r2SCAN meta-GGA predicts that SnReS4 [Pmma] has a calculated band gap of 0.00 eV.
GGA-PBEsol predicts that a neutral Au interstitial in La2Pd4AuSb3 [P-4m2] (30-atom cell) has a density of states within about 0.4 eV of the Fermi level of 0.450 states/eV per atom.
r2SCAN meta-GGA gives Al substituting for Si in a sheet of SiTe (1 in 18) a lattice constant a of 3.850 Å, a lattice constant b of 4.081 Å, a height between the outermost atoms of 4.688 Å, a mean distance from the doped site to its 4 nearest neighbours of 2.543 Å and a change in area per atom of 0.150 %.
optPBE-vdW predicts that a 2D sheet of Zr2TaSe5Te [Cm] (number of layers: 1) (remark: doubtful: it includes the strain energy of another functional's geometry) has a formation energy of -1.00 eV/atom.
HSE06 hybrid DFT predicts that Pb substituting for Al (site 1 of 3) in Ni4AuAl3 [P4/mmm] (1 in 12) has a density of states within about 0.4 eV of the Fermi level of 0.353 states/eV per atom.
HSE06 hybrid DFT predicts that a neutral carbon-site vacancy (VC) in a sheet of Sc2CF2 (35-atom simulation cell, with respect to the elemental phases) (remark: doubtful: it includes the strain energy of another functional's geometry) has a formation energy of 2.76 eV.
r2SCAN meta-GGA gives the (010) surface of InGaTe3 [Cc] (6.4 Å slab) a surface energy of 0.27 J/m2.
HSE06 hybrid DFT gives Y2Pd6B [R-3m] a density of states within about 0.2 eV of the Fermi level of 0.280 states/eV per atom.